Simulation summary

When solid Mg(C8H20N2)(hfac)2 (C8H20N2 has SMILES CCN(CC)CCN(C)C) (molecular crystal, space group P21/c, 4 formula units per primitive cell, an ordered model of a disordered crystal) is calculated with rev-vdW-DF2, the mean r(Mg–O) is 2.067 Å, the mean r(Mg–N) is 2.255 Å, the shortest intermolecular fluorine–hydrogen contact distance is 2.31 Å, the shortest intermolecular F···F distance is 2.69 Å and the shortest intermolecular H···H distance is 2.26 Å.